r2SCAN predicts that 3R-RhCuO₂ has a density of 7.04 g/cm³, an energy above competing phases of -36 meV/atom and a cohesive energy of 4.54 eV/atom.
r2SCAN predicts that VTi₂C₂ (C2/m) has a bulk modulus of 197 GPa.